DFT results

LAK predicts that C14 ScMn2 (P63/mmc) (remark: in its own antiferromagnetic order) has a total magnetic moment per atom of 0.00 μB/atom. r2SCAN+rVV10 gives Fe2VSn (Fm-3m) (remark: in its own antiferromagnetic order) a total magnetic moment per atom of 0.00 μB/atom. r2SCAN predicts that CsCl-type TiFe has a total magnetic moment per atom of 0.00 μB/atom. PBE+U gives rock-salt MnO (Fm-3m, No. 225) (remark: in its own antiferromagnetic order) a total magnetic moment per atom of 0.00 μB/atom. r2SCAN+rVV10 predicts that Y-124 (Ba2YCu4O8) (remark: in its own antiferromagnetic order) has a total magnetic moment per atom of 0.00 μB/atom. r2SCAN predicts that A15 V3Si has a total magnetic moment per atom of 0.18 μB/atom. MS2 gives monoclinic WO2 (P21/c) a total magnetic moment per atom of 0.00 μB/atom. AM05 gives A15 Nb3Pb a total magnetic moment per atom of 0.00 μB/atom. r2SCAN0 gives trigonal SrMn2As2 (P-3m1, No. 164) (remark: in its own antiferromagnetic order) a total magnetic moment per atom of 0.00 μB/atom. r2SCAN+D3 gives orthorhombic KFeO2 (Pbca, No. 61) (remark: in its own antiferromagnetic order) a total magnetic moment per atom of 0.00 μB/atom. MS2 predicts that orthorhombic Mn3B4 (Immm, No. 71) has a total magnetic moment per atom of 0.89 μB/atom. PBE0 gives YbB6 (Pm-3m) a total magnetic moment per atom of 0.00 μB/atom. optB86b-vdW predicts that epsilon-FeSi has a total magnetic moment per atom of 0.00 μB/atom. In experiments on FeSi (phase not stated), the saturation moment per atom is 0.1 μB (5 K, disordered alloy, per Fe atom, magnetisation measurements). vdW-DF-cx gives Cr2N (P-31m) a total magnetic moment per atom of 0.00 μB/atom. revPBE predicts that KEuPSe4 (P21/m) (remark: in its own antiferromagnetic order) has a total magnetic moment per atom of 0.00 μB/atom. HSEsol predicts that tetragonal V5Ge3 (I4/mcm, No. 140) (remark: in its own antiferromagnetic order) has a total magnetic moment per atom of 0.00 μB/atom.